Computed values

Task: estimate the r2SCAN+rVV10 result for the calcium bismuth oxide Ca2Bi10O17 (Cm, No. 8).
Answer: a-axis hole effective mass 7.1 m₀ and b-axis hole effective mass 12 m₀

Q: What does r2SCAN+rVV10 give for Rb6I3BrCl2 (C2/m, No. 12)?
A: The occupation n_3p per Cl atom is 5.8 and the mean energy of the filled chlorine 3p states measured from the valence band edge is -1.49 eV.

Task: estimate the r2SCAN result for the Sr-Ag-Zn-Sn compound Sr2Ag3ZnSn4 (P-4m2, No. 115).
Answer: unscreened Drude ħω_p 4.73 eV, lowest unscreened intraband plasma energy over electric-field directions 3.43 eV, lowest plasmon energy ħω_pl 11.75 eV, solar energy absorption of an opaque layer 41 %, light transmittance τv of a 10 nm layer 30 % and width of the hyperbolic region 0.00 eV

Q: What does r2SCAN give for YNiRuGe2 (I-4m2)?
A: The volume is 16.7 Å³ per atom.

Task: estimate the r2SCAN result for the iron aluminum germanide Fe6AlGe (P4/mmm, No. 123).
Answer: average Bader charge of Fe -0.19 e, average Bader charge of Al 1.53 e and average Bader charge of Ge -0.42 e

Q: What does r2SCAN give for LaYGe2 (Pmc21)?
A: The elastic constant C44 is 42.3 GPa, the elastic constant C55 is 73.8 GPa and the elastic constant C66 is 41.9 GPa.

Task: estimate the r2SCAN result for RhP3O9 (Cc, No. 9).
Answer: hole effective mass at 12° from the normal to the bc plane 2.2 m₀, b-axis hole effective mass 16 m₀ and effective mass of holes at 12° to the c-axis 20 m₀

Task: estimate the r2SCAN result for the Pd-Ag-Al compound PdAgAl2 (Fm-3m, No. 225).
Answer: plasma frequency ωp 7.68 eV, rms Fermi velocity ⟨v_F²⟩^(1/2) 13.0 ×10⁵ m/s and ρ·λ 10.9 ×10⁻¹⁶ Ω m²

Q: What does r2SCAN give for MgRhGe2 (Cmcm)?
A: The elastic constant C11 is 150 GPa, the elastic constant C12 is 77.2 GPa, the elastic constant C13 is 94.0 GPa, the elastic constant C22 is 194 GPa, the elastic constant C23 is 53.7 GPa and the elastic constant C33 is 175 GPa.

Task: estimate the r2SCAN+rVV10 result for La4SbAs2S (Imma, No. 74).
Answer: La 5d contribution to N(EF) in states per eV per La atom 0.43, La 4f contribution to N(EF) in states per eV per La atom 0.064, Sb 5s contribution to N(EF) in states per eV per Sb atom 0.001, Sb 5p contribution to N(EF) in states per eV per Sb atom 0.095, As 4s contribution to N(EF) in states per eV per As atom 0.001 and As 4p contribution to N(EF) in states per eV per As atom 0.064

Q: What does r2SCAN give for the Ca-In-Sn compound Ca2InSn3 (Cmmm, No. 65)?
A: The interband ε2 at 3 eV is 8.6 and the interband ε2 at 5 eV is 4.8.

Task: estimate the r2SCAN result for the Ba-Sr-In-Sn compound BaSrInSn (Amm2, No. 38).
Answer: width of the hyperbolic region 0.26 eV and mean interband ε″ (800–2500 nm) 10

Q: What does r2SCAN give for the Ca-Hf-Rh compound CaHf4Rh5 (P4/mmm, No. 123)?
A: The elastic shear modulus is 46.4 GPa, the Young's modulus E is 124 GPa, the lateral contraction ratio ν is 0.34, the ρ is 11.7 g cm⁻³, the K is 127 GPa and the Ranganathan–Ostoja-Starzewski anisotropy index is 0.27.

Q: What does r2SCAN give for the calcium platinum indium silicide CaPt2InSi (P4/nmm, No. 129)?
A: The elastic constant C11 is 145 GPa, the elastic constant C12 is 83.4 GPa, the elastic constant C13 is 109 GPa, the elastic constant C33 is 180 GPa, the elastic constant C44 is 36.9 GPa and the elastic constant C66 is 18.0 GPa.

Q: What does r2SCAN+U give for CrSn(PO4)2 (P21/m, No. 11)?
A: The mean Bader basin volume V_Bader of Cr is 10.8 Å^3, the mean Bader basin volume V_Bader of Sn is 10.3 Å^3, the mean Bader basin volume V_Bader of P is 2.8 Å^3 and the mean Bader basin volume V_Bader of O is 15.2 Å^3.

Task: estimate the r2SCAN result for InGa4 (Fmmm).
Answer: absorption cross section per unit volume of a small sphere in water from 400 to 700 nm 2.4 μm²/μm³ and absorption cross section per unit volume of a small sphere in water from 700 to 1350 nm 0.79 μm²/μm³

Task: estimate the HSE06 result for C6H3ClF5N (P-1, No. 2).
Answer: calculated Eg^dir 5.06 eV and calculated Eg^SOC 4.93 eV

Q: What does r2SCAN give for the palladium gold antimonide Pd9AuSb2 (P4/mmm, No. 123)?
A: The elastic constant C11 is 205 GPa, the elastic constant C12 is 149 GPa, the elastic constant C13 is 144 GPa, the elastic constant C33 is 203 GPa, the elastic constant C44 is 64.8 GPa and the elastic constant C66 is 61.1 GPa.

Task: estimate the r2SCAN+U result for Rb3WCl2F6 (P-3m1, No. 164).
Answer: net magnetic moment μ 0.00 μB per atom

Q: What does r2SCAN give for the actinium osmium silicide AcOs2Si2 (I4/mmm, No. 139)?
A: The CIELAB lightness L* is 68, the CIE 1976 a* coordinate is -3, the b* value is -2 and the CIELAB chroma is 3.

Q: What does r2SCAN give for ordered Cu3In0.5Al0.5 (Pmm2, No. 25)?
A: The unscreened Drude ħω_p is 8.15 eV, the lowest unscreened intraband plasma energy over electric-field directions is 7.64 eV, the lowest plasmon energy ħω_pl is 13.04 eV, the −Re(ε)/Im(ε) at a wavelength of 633 nm is 3.4, the solar energy absorption of an opaque layer is 21 % and the light transmittance τv of a 10 nm layer is 56 %.

Task: estimate the r2SCAN result for the Ta-Sn compound Ta3Sn (P4/mmm, No. 123).
Answer: total DOS at the Fermi energy calculated with SOC 0.95 per eV per atom

Q: What does r2SCAN+U give for 6H-SrMnO3 (P63/mmc)?
A: The mean Bader basin volume V_Bader of Sr is 15.3 Å^3, the mean Bader basin volume V_Bader of Mn is 6.4 Å^3 and the mean Bader basin volume V_Bader of O is 11.7 Å^3.

Q: What does r2SCAN+rVV10 give for ordered Cd0.5Zn0.5Te0.5Se0.5 (R3m, No. 160)?
A: The E above hull is 105 meV atom⁻¹, the cohesive energy (E_coh) is 2.62 eV/atom, the ρ is 5.65 g cm⁻³ and the DFT+SOC formation energy is -0.563 eV/atom.